According to LDA, ordered Ba$_2$AuS$_2$Br$_{0.5}$Cl$_{0.5}$ in #10 (remark: doubtful: it includes the strain energy of another functional's geometry) has a mixing energy relative to Ba$_2$AuS$_2$Br and Ba$_2$AuS$_2$Cl in the R$\bar{3}$m structure of -30.87 meV per atom.

At the PBEsol level, the (110) surface of Mn2CoAl in P4mm (4.0 Å film) (remark: doubtful) shows a γ$_{surf}$ of 2.4 J m-2.

At the PBEsol level, the (11-20) surface of Mg2Ti4CN in P-3m1 (7.6 Å film) shows a mean density of states in a window of roughly ±0.2 eV centred on E$_F$ of 0.939 states/eV per atom.

According to N12-SX, CrAsSe in #198 has a calculated largest gap near E$_F$ of 1.861 eV, a calculated HOMO-LUMO gap of 1.861 eV and a maximum local spin moment of 2.904 μB.

At the MACE-MPA-0 (machine-learned potential) level, CaZnSO in #25 shows a highest Gamma-point phonon wavenumber of the calculated cell of 420.6 cm-1.

According to HISS, a sheet of ZrS$_2$Br$_2$ in #12 (2 monolayers) has a calculated E$_g$ of 2.9 eV.

According to TM, substitutional bismuth on the sulfur site in Ga$_2$S$_2$Te in #109 (1/16 substitution) has a net spin magnetic moment per cell of 1 μB and a maximum local spin moment of 0.164 μB.

At the PBEsol level, a (110)-oriented surface of USeTe in #62 (5.5 Å slab) shows a work function φ of 4.8 eV.

At the rev-vdW-DF2 level, Pt4Se6TeS in Cm shows a crystallographic density D$_x$ of 9.373 g/cm^3, a mean distance to the closest neighbouring atom of 2.521 Å, a length of lattice vector a of 12.01 Å, a b-axis lattice constant of 3.796 Å, a c of 11.99 Å and a cell angle beta (conventional cell) of 113.6 deg.

According to HSE06, a (110)-oriented surface of LiPdH in #123 (9.7 Å slab) has a calculated E$_g$ of 0.0 eV.

According to HSEsol, ordered W$_{1.5}$Mo$_{0.5}$Cr in #123 has a mean density of states in a window of roughly ±0.2 eV centred on E$_F$ of 0.313 states/eV per atom.

At the PBEsol level, substitutional gallium on the silicon site in ZnIn$_2$SiO$_6$ in #148 (1/4 substitution) shows a calculated largest gap near E$_F$ of 1.618 eV and a calculated HOMO-LUMO gap of 0.000 eV.

According to PET-OMat-S (machine-learned potential), Co2Ni2Cu in P-3m1 has a lowest q = 0 optical phonon frequency ν$_{opt}$ (minus sign if imaginary) of 84.45 cm-1.

According to r2SCAN, a (10$\bar{1}$0)-oriented surface of IrCo in #164 (6.9 Å slab) (remark: doubtful: it includes the strain energy of another functional's geometry) has a γ$_{surf}$ of 2.3 J m-2.

At the r2SCAN+SOC level, Ti4W in P21/m (remark: doubtful: it includes the strain energy of another functional's geometry) shows a formation energy per atom of 0.1 eV atom⁻¹.

At the PBEsol+DMFT level, a (010)-oriented surface of Rb$_2$P$_2$MnS$_6$ in #14 (18.3 Å slab) shows a maximum long-time d-shell magnetic moment in the paramagnetic phase of 4.806 μB and a max. instantaneous d moment of 4.826 μB.

According to SevenNet-0 (machine-learned potential), Fe$_5$Al$_4$Si in #123 (remark: without LO-TO splitting) has a highest-frequency Γ mode without LO–TO splitting of 300 cm-1.

At the PBEsol level, RbNaMg2P2 in P4mm shows a G$_{VRH}$ of 15.94 GPa, a Young's modulus (Voigt–Reuss–Hill average) of 39.50 GPa, a single-crystal elastic constant C11 of 77.29 GPa and a single-crystal elastic constant C12 of 6.75 GPa.

According to HSE06, Ge substituting for P in Sr2CuP2O8 in C2/m (1 in 4) (remark: not the ground state; doubtful) has a calculated largest gap near E$_F$ of 2.178 eV.

At the r2SCAN-L level, Sc$_3$PtC in #74 shows a mean density of states in a window of roughly ±0.4 eV centred on E$_F$ of 0.843 states/eV per atom.

According to r2SCAN+D4, a (10$\bar{1}$0)-oriented surface of CsMgI$_3$ in #194 (21.1 Å slab) has a calculated lowest direct bandgap of 4.012 eV. Experimentally, bulk CsMgI3 (CsNiCl3 type, P63/mmc) has a band gap of 4.8 eV (approximate value).

According to LDA, a (100)-oriented surface of AgCu$_2$PSe$_4$ in #121 (8.6 Å slab) has an ionization potential (IP) of 5.2 eV.

At the optB88-vdW level, CrCoTe$_2$Br$_2$ in #2 (remark: doubtful: it includes the strain energy of another functional's geometry) shows a formation energy per atom of -0.5 eV atom⁻¹.

According to r2SCAN, the (100) surface of GdPt2Ge2 in P4/nmm (6.4 Å film) has a calculated E$_g$ of 0.0 eV.

According to HSE06, a (110)-oriented surface of Y$_2$PtAl in #123 (5.0 Å slab) has a calculated E$_g$ of 0.0 eV.

At the HSEsol level, the (100) surface of CaFeNiAs2 in I-4m2 (6.0 Å film) (remark: not the ground state; doubtful) shows a work function φ of 4.0 eV.

At the HSE06 level, Se substituting for O in Cs2Li3GaO4 in Ibam (1 in 16) shows a calculated largest gap near E$_F$ of 4.629 eV and a calculated HOMO-LUMO gap of 4.629 eV.

At the HSE06 level, a sheet of GeTe (remark: doubtful) shows an ionization potential (IP) of 5.8 eV.

At the PBEsol level, the (10-10) surface of Mo2CoNi2Si4 in P-3m1 (9.8 Å film) shows a γ$_{surf}$ of 1.7 J m-2.

At the r2SCAN level, ZnTa2O6 in P42/mnm shows a length of lattice vector a of 4.739 Å and a c of 9.189 Å.

According to PBEsol, MgCu$_2$GeO$_4$ in #82 has a formation energy per atom of -1.4 eV atom⁻¹.

At the HSE06 level, a (100) film of SrMnRhGe$_2$ (roughly 8 angstroms thick) shows a net magnetic moment μ of 0.7 μB per atom.